AgTeS in Cc
functional: DFT (r2SCAN)
atomic volume: 26.6 Å³/atom

trigonal K3Sb4As3 in P-3
functional: DFT-PBE
atomic volume: 43.1 Å³/atom